According to rev-vdW-DF2//r2SCAN+rVV10, the reaction O-Mo(NtBu)2(NMe2)* + H2O → O-Mo(NtBu)(NHtBu)(NMe2)(OH)* (addition across a double bond; following O-H* + Mo(NtBu)2(NMe2)2 → O-Mo(NtBu)2(NMe2)* + HNMe2; the grafted Mo is bonded to one O of the surface) on hydroxylated α-cristobalite SiO₂(101) with 4.9 single silanols per nm² (slab model with a 1.63 nm² lateral cell) (remark: not checked against measurements) has an activation energy from the adsorbed state of 0.93 eV, an E_TS relative to separated reactants of 0.76 eV, a reverse barrier of 0.70 eV and a ΔE‡_overall, largest rise from any state to a subsequent one of 0.93 eV.
According to r2SCAN+rVV10, the reaction aniline → NHPh* + H* (by N-H scission, opening one of the surface's Si-Si bonds) on Si(100)-(2×1):Cl with one Cl per dimer atom (1.18 nm² of surface per supercell) (remark: this method missed its lab check on barriers) has an activation barrier from the adsorbed state of 1.54 eV and an E_TS relative to the separated reactants of 1.15 eV.
At the HSE06-D3(BJ)//r2SCAN+rVV10 level, the etch step (*N)2(*NH)SnF + HF(g) → (*N)2SnF2···*NH2 (HF adding across the Sn-N back bond (to *NH); Sn in place of the reacting Si atom) on β-Si3N4(0001) with 6.0 NH2 and 6.0 NH per nm² (1.50 nm² cell) (remark: r2SCAN+rVV10 missed its lab check on barriers; the saddle may be that of another motion) shows an activation energy from the adsorbed state of 0.73 eV, a TS energy relative to isolated reactants of 0.01 eV and a reverse barrier of 1.07 eV.
According to RPBE//r2SCAN+rVV10, the ligand transfer O* + COCl2 → O-COCl* + Cl*, which hands Cl to a top Zn atom (originally bonded to 3 O) on clean wurtzite ZnO(10-10) surface (periodic surface cell, 1.34 nm² in area) (remark: not checked against measurements) has an activation energy from the adsorbed state of 0.18 eV, a transition state energy with respect to the separated reactants of 0.29 eV, a reverse barrier of 2.26 eV and a max_(i<j) (E_j − E_i) along the reaction path of 0.29 eV.
According to rev-vdW-DF2//r2SCAN+rVV10, the ligand transfer O* + NbF5 → O-NbF4* + F*, which hands F to a top Ti atom (originally bonded to 5 O) on pristine rutile TiO₂(110) (periodic surface cell, 1.15 nm² in area) (remark: not checked against measurements; a higher saddle may lie on the way; sensitive to the slab's thickness) has an activation energy from the adsorbed state of 0.00 eV, a transition state energy with respect to the separated reactants of -1.54 eV, a reverse barrier of 0.14 eV and a max_(i<j) (E_j − E_i) along the reaction path of 0.00 eV.
According to ωB97M-V//r2SCAN+rVV10, the reaction O-H* + Si2Cl6 → O-Si(SiCl3)Cl2* + HCl (first ligand exchange; SiCl3 = trichlorosilyl) on amorphous InGaZnO₄ with 6.9×10¹⁴ OH/cm² (slab model with a 1.16 nm² lateral cell) (remark: r2SCAN+rVV10 missed its lab check on barriers; a barrierless path may exist; a more strongly bound state lies off this path; one patch of a glass that a learned potential made) has an activation energy from the adsorbed state of 0.42 eV and an overall kinetic barrier for reaction and desorption (largest cumulative climb between any state and a later one) of 0.46 eV.
According to RPBE//r2SCAN+rVV10, the etch step *RuO + *F → RuOF(g) (the Ru is an adatom, and takes F from the terrace) on Ru(0001) whose terrace holds 4.0 F atoms per nm² (periodic surface cell, 1.01 nm² in area) (remark: not checked against measurements; a higher saddle may lie on the way; a structure isn't fully relaxed; its electronic state is in doubt) has an activation energy of 0.61 eV and an E_TS − E_products(ads) of 0.56 eV.
At the ωB97M-V//r2SCAN+rVV10 level, the etch step (*Ge)2GeF2 + HF(g) → (*Ge)GeF3 + *GeH (HF breaking the Ge-Ge back bond; once the site has reacted with 1 HF) on Si₀.₅Ge₀.₅(100)-(2×1), with one H on each dimer atom (periodic surface cell, 1.22 nm² in area) (remark: r2SCAN+rVV10 missed its lab check on barriers; one random arrangement of the alloy) shows an activation energy from the adsorbed state of 2.13 eV, a transition state energy with respect to the separated reactants of 1.69 eV and a reverse barrier of 1.82 eV.
At the r2SCAN+rVV10 level, the reaction CoCp(CO)2 → Co(C5H5)(CO)* + CO (CoCp(CO)2 = dicarbonyl(cyclopentadienyl)cobalt) on model native oxide of Cu: Cu₂O(100), bridging OH coverage 5.6 per nm² (1.43 nm² of surface per supercell) (remark: this method missed its lab check on barriers; a structure isn't fully relaxed) shows an activation barrier from the adsorbed state of 1.01 eV and an E_TS relative to the separated reactants of 0.21 eV.
At the HSE06-D3(BJ)//r2SCAN+rVV10 level, the reaction H* + H* → H2(g) (recombinative desorption) at neighbouring atoms of two dimers in one row (Ge-H and Ge-H) on H-covered Ge(001)-(2×1) with one Ga atom as the other half of the first atom's dimer (H-free Ga, 2.56 nm² cell) (remark: r2SCAN+rVV10 missed its lab check on barriers) shows an activation energy of 1.71 eV and a barrier for the back reaction of the adsorbed products of 0.29 eV.
According to r2SCAN+rVV10, the reaction Zn (adatom) + In (top layer) → Zn (top layer) + In (adatom) (an adatom's exchange into the top layer) on clean InAs(110) (1.57 nm² cell) (remark: not checked against measurements) has an activation energy of 0.94 eV and a reverse barrier of 1.27 eV.
At the rev-vdW-DF2//r2SCAN+rVV10 level, the reaction NH3(g) → NH2* + H* (dissociative adsorption; NH2 goes to the In atom and H to the N atom) at two bonded surface atoms (bare In and bare N) on clean InN (10-10) facet (slab model with a 1.61 nm² lateral cell) (remark: r2SCAN+rVV10 missed its lab check on barriers) shows an activation energy from the adsorbed state of 0.76 eV, an E_TS relative to separated reactants of -0.57 eV and a reverse barrier of 1.51 eV.
At the rev-vdW-DF2//r2SCAN+rVV10 level, the reaction O-H* + HfCl4 → O-HfCl3* + HCl on 4H-SiC(0001) surface with one OH group bonded to each topmost Si (0.98 nm² of surface per supercell) (remark: r2SCAN+rVV10 missed its lab check on barriers; an unconfirmed saddle; on the hexagonally stacked one of this polytype's two terraces) shows an activation barrier from the adsorbed state of 0.25 eV and an E_TS relative to the separated reactants of -0.58 eV.
At the optB88-vdW//r2SCAN+rVV10 level, the reaction C6H6N* + H2 → aniline + H* at a full inhibitor layer of aniline (bound by aniline + OH* → C6H6N* + H2O; 3.6 per nm²) on w-CoO(0001) with a bridging OH density of 5.7 × 10¹⁴ cm⁻² (Co native oxide model) (1.40 nm² of surface per supercell) (remark: r2SCAN+rVV10 missed its lab check on layers' densities and losses; includes a rearrangement of the surface; the reference surface relaxed to a lower form; the surface rearranged as it relaxed; this method nearly closes the oxide's gap) shows an activation barrier from the adsorbed state of 0.60 eV.
According to optB88-vdW//r2SCAN+rVV10, the reaction [C2H3O2]* + Mo(C6H6)2 → [C2H3O2]Mo(C6H6)* + C6H6 at a full inhibitor layer of acetic acid (bound by AcOH + OH* → C2H3O2* + H2O; 5.4 per nm²), less one molecule per cell, on amorphous Al₂O₃ with 7.2 OH per 100 Å² of surface (1.11 nm² of surface per supercell) (remark: not checked against measurements; a lower path may exist; from a constrained structure, not a true saddle; one patch of a glass that a learned potential made; the constraint may raise the top; the reference layer relaxed to a lower form; the slab has a lower form; the true top may be higher) has an activation barrier from the adsorbed state of 2.33 eV.
According to RPBE//r2SCAN+rVV10, the reaction OMe* + H* → MeOH (ligand's removal by adsorbed hydrogen; following MeOH → OMe* + H*) on clean Rh(111) (slab model with a 0.99 nm² lateral cell) (remark: not checked against measurements; its electronic state is in doubt; r2SCAN+rVV10's magnetism here may be an artefact) has an activation energy of 0.84 eV and a barrier for the back reaction of the adsorbed products of 0.96 eV.
According to rev-vdW-DF2//r2SCAN+rVV10, the reaction Hf(OtBu)4 → Hf(OtBu)3* + OtBu* (Hf(OtBu)4 = tetrakis(tert-butoxo)hafnium) on clean Mo(110) (1.54 nm² of surface per supercell) (remark: r2SCAN+rVV10 missed its lab check on barriers) has an activation barrier from the adsorbed state of 0.39 eV and an E_TS relative to the separated reactants of -2.21 eV.
At the rev-vdW-DF2//r2SCAN+rVV10 level, the reaction SiH3CH3(g) → SiH2CH3* + H* (dissociative adsorption) at the two atoms of one dimer (bare Si and bare Si) on clean Si(001)-2×1, with one Ga atom just under the site (2.36 nm² cell) (remark: r2SCAN+rVV10 missed its lab check on barriers) shows an activation energy from the adsorbed state of 0.42 eV, an E_TS relative to separated reactants of -0.12 eV, a reverse barrier of 1.95 eV and a ΔE‡_overall, largest rise from any state to a subsequent one of 0.42 eV.
At the ωB97M-V//r2SCAN+rVV10 level, the reaction Ge-H* + Hf(NMe2)4 → Ge-Hf(NMe2)3* + HNMe2 (ligand exchange on a hydrogen-ended surface) on Ge(100)-(2×1), with one H on each dimer atom (1.28 nm² cell) (remark: not checked against measurements) shows an activation energy from the adsorbed state of 0.53 eV, an E_TS relative to separated reactants of -0.27 eV, a barrier for the back reaction of the adsorbed products of 0.71 eV and an overall kinetic barrier for reaction and desorption (largest cumulative climb between any state and a later one) of 0.53 eV.
According to rev-vdW-DF2//r2SCAN+rVV10, the reaction BuSH → SH* + C4H9* (BuSH = butanethiol) on Co(0001)-(1×1)-H with H in fcc sites (0.84 nm² of surface per supercell) (remark: r2SCAN+rVV10 missed its lab check on barriers) has an activation barrier from the adsorbed state of 1.87 eV and an E_TS relative to the separated reactants of 1.34 eV.
At the rev-vdW-DF2//r2SCAN+rVV10 level, the ligand transfer F* + HCl → Cl* + HF, which hands Cl to the added Hf atom (originally bonded to 6 F) on HfF₄(100) with a single HfF₄ unit added (periodic surface cell, 1.52 nm² in area) (remark: r2SCAN+rVV10 missed its lab check on barriers) shows an activation energy from the adsorbed state of 0.42 eV, a transition state energy with respect to the separated reactants of -0.08 eV, an E_TS − E_products(ads) of 0.09 eV and an overall barrier height with desorption, max(E_j − E_i) for state j after state i of 0.77 eV.
At the RPBE//r2SCAN+rVV10 level, the reaction AlHMe2 → C2H6Al* + H* (by C-H scission, with the H going to the surface's N; AlHMe2 = hydridodimethylaluminium) on bare TiN(100) (1.16 nm² cell) (remark: r2SCAN+rVV10 missed its lab check on barriers) shows an activation barrier from the adsorbed state of 1.67 eV and an E_TS relative to the separated reactants of 0.50 eV.